When Cd1 Li2 Se2 Si1 Te2 (space group Fmm2) is calculated with DFT (LDA), the directional harmonic mean hole mass ⟨1/m$_h$*⟩⁻¹ is 0.646 mₑ, the Hill-averaged shear modulus G$_H$ is 13.61 GPa, the Hill-averaged Young's modulus is 36.32 GPa, the Poisson's ratio (Voigt–Reuss–Hill average) is 0.334 and the longitudinal wave speed c$_L$ in a polycrystal is 3.425 km s⁻¹. We ran DFT-PBEsol on Rb1 Se1 Te1 Y1 (space group R3m) and found that its directional harmonic mean hole mass ⟨1/m$_h$*⟩⁻¹ is 0.359 mₑ, its Hill-averaged shear modulus G$_H$ is 20.87 GPa, its Hill-averaged Young's modulus is 52.06 GPa, its c$_{11}$ is 64.66 GPa and its c$_{12}$ is 18.01 GPa. We ran DFT-r2SCAN on CaZn3O4 (space group R3m) and found that its directional harmonic mean hole mass ⟨1/m$_h$*⟩⁻¹ is 1.102 mₑ. When Cs2 Hf2 Hg3 S8 (space group P$\bar{1}$) is calculated with DFT-PBEsol (remark: doubtful), the directional harmonic mean hole mass ⟨1/m$_h$*⟩⁻¹ is 3.253 mₑ. When La1 Lu1 Mg1 O6 Si1 (space group R3) is calculated with DFT-r2SCAN (remark: doubtful), the directional harmonic mean hole mass ⟨1/m$_h$*⟩⁻¹ is 1.778 mₑ. When Ac2 Mg1 O4 (space group I4/mmm) is calculated with DFT-r2SCAN, the directional harmonic mean hole mass ⟨1/m$_h$*⟩⁻¹ is 1.472 mₑ. We ran DFT-PBEsol on Al1 As3 Ga3 Sb1 (space group Pmm2) and found that its directional harmonic mean hole mass ⟨1/m$_h$*⟩⁻¹ is 0.081 mₑ, its Hill-averaged shear modulus G$_H$ is 38.11 GPa, its Hill-averaged Young's modulus is 95.45 GPa, its Poisson's ratio (Voigt–Reuss–Hill average) is 0.252 and its Vickers hardness H$_V$ from an empirical formula is 5.754 GPa. When Lu2 Nb1 O8 Ta1 (space group I$\bar{4}$) is calculated with DFT-PBEsol, the directional harmonic mean hole mass ⟨1/m$_h$*⟩⁻¹ is 1.901 mₑ and the ω$_{max}$(Γ) of the simulation cell is 797.2 cm^-1.